compound, space group, functional, result
monoclinic O1 Zn2 Zr4, C2/m, r2SCAN, net magnetic moment μ 0.00 μB per atom
CdAlSbTe, Pmn21, DD-RSH-CAM with spin-orbit coupling, calculated band gap Eg 1.76 eV
Ca2InN, Cmcm, "phonons alone in r²SCAN, at 300 K", "r2SCAN electron mean free path at 300 K, including any spin-orbit correction 3.8 nm; electron-phonon resistivity ρe-ph at T = 300 K 103.06 μΩ-cm"
(100) β-tin(II) tetraborate surface, -, r2SCAN, surface energy 0.67 J/m²